Simulation summary

* HfSi2 (Cmcm, #63), freestanding [100]-oriented nanowire, 0.47 nm in diameter,, 4-atom HfSi3 repeat unit: r2SCAN fractional coordination loss 1 − ⟨Z⟩/Z_bulk of the ideal cut (neighbors within 3.23 Å) 53 %, fraction of atoms with CN < CN_bulk in the ideal bulk-truncated structure 100 %
* Ni2Al3 (P-3m1, #164), freestanding [0001]-oriented nanowire, 0.42 nm in diameter,, 5-atom Al3Ni2 repeat unit: r2SCAN fractional coordination loss 1 − ⟨Z⟩/Z_bulk of the ideal cut (neighbors within 2.91 Å) 57 %, fraction of atoms with CN < CN_bulk in the ideal bulk-truncated structure 100 %
* HfN (Fm-3m, #225), freestanding [100]-oriented nanowire, 1.02 nm in diameter,, 32-atom Hf16N16 repeat unit: r2SCAN fractional coordination loss 1 − ⟨Z⟩/Z_bulk of the ideal cut (neighbors within 2.7 Å) 17 %, fraction of atoms with CN < CN_bulk in the ideal bulk-truncated structure 75 %